Computed values

HfO$_3$ (space group Cmcm, orthorhombic), ε$_{biax}$ = +0.5% in the (010) plane by optB88-vdW → theoretical minimum direct band gap 3.248 eV
In$_3$Ga$_3$PSb$_5$ (space group Pmm2, orthorhombic) by DFT-r2SCAN → DOS near E$_F$ (about ±0.4 eV) 0.389 states/eV per atom
MnNi$_7$ (space group Fm-3m, cubic), at 4 GPa by DFT-r2SCAN → net magnetization 1.04 μB per atom
trirutile Ta$_2$VO$_6$, ε$_{biax}$ = +3% in the (001) plane by SCAN (remark: not the ground state) → net magnetization 0.33 μB per atom